Task: estimate the r2SCAN result for O vacancy near the amorphous La₂O₃/amorphous SiO₂ interface (interface 1, depth 0.5 Å into a-La₂O₃, CN(La) = 2, CN(Si) = 1) (remark: one site in one model; not converged with the cell's size; the same calculation in HSE06 missed its lab check).
Answer: transition level above valence band of amorphous La2O3 (+1/0) 1.59 eV

Q: What does HISS give for O vacancy near the amorphous La₂O₃/amorphous HfO₂ interface (a-HfO₂ side, 3.2 Å from interface 2, site with 3 Hf nearest neighbors) (remark: one site in one model; not converged with the cell's size; a lower structure may be missing; the same calculation in HSE06 missed its lab check)?
A: The transition level above valence band of amorphous La2O3 (+2/0) is 3.99 eV.